Computed values

SCAN+rVV10 predicts that trinickel aluminide(001) surface in Pmmn, no. 59 (slab thickness = 8.6 Å) has a work function of 4.98 eV.
HSE06+D3(BJ) gives In6Si6PTe17 in Cm a theoretical widest gap near the Fermi level of 0.884 eV and a theoretical gap between filled and empty levels of 0.000 eV.
DFT (PBEsol) gives GeSi<sub>5</sub>VW<sub>2</sub>(110) surface in I4mm, no. 107 (slab thickness = 9.0 Å) a work function of 4.38 eV.
DFT (PBEsol) predicts that EuIn<sub>4</sub>(100) surface in C2/m, no. 12 (slab thickness = 11.1 Å) has a mean distance to the nearest neighbour of 2.989 Å, a distance between the film's outermost nuclei of 10.06 Å and a shortest distance between two atoms of 2.832 Å.
DFT (r2SCAN) predicts that neutral V<sub>Co</sub> (next to 6 Co and 6 Ni) in Co<sub>7</sub>Ni<sub>2</sub> in P-31m, no. 162 (supercell of 27 atoms, under nickel-rich conditions) has a formation energy of 1.95 eV.
PBE0 predicts that Li substituting for Si in β-Si3N4 in P63/m (1 in 18) has a theoretical widest gap near the Fermi level of 3.839 eV, a net spin moment of the cell of 3 μB and a largest spin moment on one atom of 0.525 μB. Measurements on undoped Si3N4 (amorphous) find a band gap of 5.0 eV (298 K).
LAK gives Nb<sub>Ag</sub> in chalcopyrite silver gallium telluride (doped with 25% niobium) a theoretical widest gap near the Fermi level of 0.275 eV and a theoretical gap between filled and empty levels of 0.059 eV. Measurements on undoped AgGaTe2 (chalcopyrite, I-42d) find a band gap of 1.32 eV (298 K, direct).
DFT (PBEsol) predicts that Na substituting for Mg (6-fold site) in Mg2Mo3O8 in P63mc (1 in 4) (remark: doubtful: this method may have relaxed the cell to another structure than the given one) has a substitution energy of 2.23 eV.
hybrid DFT (HSE06) predicts that F<sub>6</sub>Mn<sub>2</sub>Sr(10-11) surface in P-31m, no. 162 (slab thickness = 7.0 Å) has an ionization potential of 6.42 eV.
r2SCAN+rVV10 predicts that Mg<sub>Si</sub> in C40 chromium disilicide in P6<sub>2</sub>22, no. 180 (1 out of 18) has a net spin moment of the cell of 2 μB and a largest spin moment on one atom of 0.377 μB.
DFT (PBEsol) predicts that RhCo2Ni2Al5 in P4/mmm has a magnetic moment of 0.03 μB/atom.
rev-vdW-DF2 predicts that Cl<sub>6</sub>Pb<sub>2</sub>Pd(001) surface in P2<sub>1</sub>/c, no. 14 (slab thickness = 12.1 Å) (remark: doubtful: it includes the strain energy of another functional's geometry) has a surface energy of 0.26 J/m2.
optB88-vdW gives the (10-10) surface of Ta3V3Rh2 in R32 (10.0 Å film) a density of states within about 0.2 eV of the Fermi level of 1.188 states/eV per atom.
DFT (r2SCAN) predicts that the (100) surface of MnCo in Pmma (9.7 Å film) has a work function of 5.32 eV.
HSE12 predicts that Al<sub>3</sub>As<sub>4</sub>In<sub>2</sub>P(010) surface in Cm, no. 8 (slab thickness = 6.1 Å) has a theoretical band gap of 1.26 eV.
HSEsol+SOC gives PbSn<sub>2</sub>Te<sub>3</sub>(100) surface in Immm, no. 71 (slab thickness = 4.5 Å) (remark: doubtful: it includes the strain energy of another functional's geometry) a surface energy of 0.22 J/m2.